Computed values

CCSD(T)//ωB97X-D3(BJ) gives the gas-phase oxidative addition of SiH₄ to MoI₄ to form MoH(SiH₃)I₄ (remark: the same calculation in ωB97M-V missed its lab check on transition metals' reaction enthalpies; a species has a lower, rearranged form) a molar reaction enthalpy ΔrH at T = 298 K of 126.3 kJ mol⁻¹.

CCSD(T)//PBE0-D3(BJ) predicts that the gas-phase reaction Ir(hfac)(CO)2 → Ir(CF3)(CO)2 + CF3C(O)CHCO (hfac: hexafluoroacetylacetonate) (remark: not checked against measurements) has an enthalpy change for the reaction at 298 K of 296.2 kJ mol⁻¹.

r²SCAN-D4//ωB97X-D3(BJ) gives the gas-phase abstraction Pt(MeCp)(CH3)3 + H → Pt(MeCp)(CH2)(CH3)2 + H2 (remark: the same calculation in ωB97M-V missed its lab check on transition metals' reaction enthalpies) a molar reaction enthalpy ΔrH at T = 298 K of -34.0 kJ mol⁻¹.

r²SCAN-D4//PBE0-D3(BJ) predicts that the gas-phase reaction Ge(OiPr)2 → Ge(OH)(OiPr) + propene (remark: not checked against measurements) has a ΔH(298 K) of reaction of 64.6 kJ mol⁻¹.